Calculated properties

At the DFT-HSE06 level, the (011) surface of MgNb2O4 (space group Pbcm) (ending in half a plane of Nb over 2 O, from the bulk band edges) shows an EA of 1.6 eV.
According to DFT-HSE06, a (100)-oriented GdFeO3-type TbVO<sub>3</sub> surface (outermost layer 2 O, subsurface Tb, from the bulk band edges) (remark: 4f levels left out) has an EA of 2.6 eV.
At the DFT-HSE06 level, a (010)-oriented Rb<sub>8</sub>Fe<sub>2</sub>O<sub>7</sub> surface (space group P2<sub>1</sub>/c, No. 14) (outermost layer Rb, subsurface Rb, O, FeO<sub>2</sub>, Rb, Rb, O, Rb, Rb, FeO<sub>2</sub>, O, Rb, Rb, Rb, Rb, O, FeO<sub>2</sub>, Rb and Rb, from the bulk band edges) shows an EA of -0.4 eV.
According to DFT-HSE06, a (011)-oriented BaCrP<sub>2</sub>O<sub>7</sub> surface (space group P-1, No. 2) (outermost layer O, subsurface O and Ba, from the bulk band edges) has an EA of 0.7 eV.
According to DFT-HSE06, a (100)-oriented RbAu surface (space group Pm-3m, No. 221) (outermost layer a half-occupied layer of Rb, subsurface Au, from the bulk band edges) (remark: The ionisation energy lies outside the usual range, so it may be wrong) has an EA of 1.1 eV.
According to r2SCAN+rVV10, a (20-1)-oriented Si<sub>2</sub>Te<sub>3</sub>S surface (space group Cm, No. 8) (outermost layer Te, subsurface Te and 2 Si, from the bulk band edges) has an EA of 4.3 eV.
At the DFT-r2SCAN level, the (101) surface of Rb2RuO4 (space group Pnma) (ending in 2 O over Rb, from the bulk band edges) shows an EA of 2.7 eV.
At the DFT-HSE06 level, a (110)-oriented Nd<sub>3</sub>TaO<sub>7</sub> surface (space group C222<sub>1</sub>, No. 20) (outermost layer O, subsurface O and 2 O, from the bulk band edges) (remark: 4f levels left out) shows an EA of 2.4 eV.
According to DFT-r2SCAN, a (010)-oriented Sr<sub>3</sub>CaGe<sub>2</sub> surface (space group Ibam, No. 72) (outermost layer Sr, subsurface Ge, from the bulk band edges) has an EA of 1.7 eV.
According to DFT-HSE06, a (110)-oriented Mg<sub>2</sub>ZnN<sub>2</sub> surface (space group I4/mmm, No. 139) (outermost layer Mg<sub>2</sub>ZnN<sub>2</sub>, subsurface Mg<sub>2</sub>ZnN<sub>2</sub>, from the bulk band edges) has an EA of 3.4 eV.
At the DFT-r2SCAN level, the (100) surface of Ca4GeN4 (space group P21/c) (ending in Ca over N, from the bulk band edges) shows an EA of 1.1 eV.
According to DFT-r2SCAN, the (010) surface of Sm(SeO3)Cl (space group Pnma) (ending in O over SmSeOCl, from the bulk band edges) (remark: 4f levels left out) has an EA of 2.6 eV.
According to DFT-HSE06, the (100) surface of Li3RhH6 (space group Pnma) (ending in Li over LiH2, from the bulk band edges) has an EA of 2.6 eV.
According to DFT-HSE06, a (011)-oriented Ba<sub>2</sub>MoO<sub>5</sub> surface (space group P1, No. 1) (outermost layer O (out of BaO), subsurface O, MoO, Ba (out of BaO) and O, from the bulk band edges) has an EA of 2.3 eV.
At the DFT-HSE06 level, a (210)-oriented Sr<sub>3</sub>LaP<sub>3</sub> surface (space group P2<sub>1</sub>3, No. 198) (outermost layer 2 Sr, subsurface P, from the bulk band edges) shows an EA of 1.5 eV.
According to r2SCAN+rVV10, a (001)-oriented C<sub>3</sub>H<sub>12</sub>Li<sub>2</sub>N<sub>6</sub>O<sub>7</sub>S surface (space group C2/c, No. 15) (outermost layer a half-occupied layer of H, subsurface a half-occupied layer of H, HON, H, N, Li, H<sub>2</sub>O, C<sub>3</sub>O<sub>3</sub>N<sub>2</sub>S, H<sub>2</sub>O, Li, N, H, HON and 2 H, from the bulk band edges) has an EA of 0.4 eV.
At the DFT-HSE06 level, the (010) surface of ZnBeSe2 (space group Pmc21) (ending in ZnSe over Be, from the bulk band edges) shows an EA of 2.7 eV.
According to r2SCAN+rVV10, the (101) surface of KTlBr4 (space group Pnna) (ending in K over Br, from the bulk band edges) has an EA of 4.3 eV.
At the DFT-HSE06 level, the (110) surface of Zn2OS (space group I-42d) (ending in Zn over OS, from the bulk band edges) shows an EA of 4.2 eV.
At the DFT-r2SCAN level, the (011) surface of Ag2ZnAlF7 (space group Imma) (ending in 2 F over F, from the bulk band edges) shows an EA of 5.0 eV.
According to r2SCAN+rVV10, a (110)-oriented Ag<sub>2</sub>RuO<sub>2</sub>F<sub>4</sub> surface (space group C2/m, No. 12) (outermost layer F, subsurface Ag, from the bulk band edges) has an EA of 5.7 eV.
According to DFT-HSE06, a (10-1)-oriented Ba<sub>3</sub>B<sub>6</sub>O<sub>11</sub>F<sub>2</sub> surface (space group P2<sub>1</sub>, No. 4) (outermost layer O, subsurface Ba, O and B, from the bulk band edges) has an EA of -0.6 eV.
At the r2SCAN+U level, the (10-1) surface of Sr2CoWO6 (space group P21/c) (ending in O over O and O, from the bulk band edges) shows an EA of 3.3 eV.
According to r2SCAN+rVV10, a (112)-oriented Sr<sub>5</sub>Sb<sub>3</sub>F surface (space group I4/mcm, No. 140) (outermost layer Sb, subsurface Sr, from the bulk band edges) has an EA of 2.6 eV.
At the DFT-HSE06 level, a (001)-oriented EuDyCuS<sub>3</sub> surface (space group Pnma, No. 62) (outermost layer a half-occupied layer of Eu, subsurface S, from the bulk band edges) (remark: 4f levels left out) shows an EA of 1.9 eV.
At the r2SCAN+rVV10 level, a (0001)-oriented HgGa<sub>4</sub>Sb<sub>4</sub>Te surface (space group R3m, No. 160) (outermost layer a half-occupied layer of Hg, subsurface Sb, from the bulk band edges) shows an EA of 4.3 eV.
At the DFT-HSE06 level, the (110) surface of Ag2FeSnSe4 (space group Pmn21) (ending in Sn over Se, from the bulk band edges) shows an EA of 5.0 eV.
According to DFT-HSE06, a (010)-oriented BaTeF<sub>6</sub> surface (space group Fdd2, No. 43) (outermost layer F, subsurface F, from the bulk band edges) has an EA of 2.5 eV.
At the DFT-HSE06 level, the (001) surface plane of tetragonal Hf2SrBaO6 (space group I-42m) (BaSrO2-terminated, with Hf2O4 beneath, from the bulk band edges) shows an EA of -0.7 eV.
At the DFT-HSE06 level, a (20-1)-oriented Sb<sub>2</sub>S<sub>3</sub> surface (space group C2/m, No. 12) (outermost layer Sb, subsurface Sb and S, from the bulk band edges) shows an EA of 3.8 eV.
According to r2SCAN+rVV10, the (100) surface of Sr3InP3 (space group Pnma) (ending in P over Sr, from the bulk band edges) has an EA of 2.1 eV.
According to r2SCAN+rVV10, a (11-20)-oriented K<sub>6</sub>HgSe<sub>4</sub> surface (space group P6<sub>3</sub>mc, No. 186) (outermost layer K, subsurface KSe, from the bulk band edges) has an EA of 1.4 eV.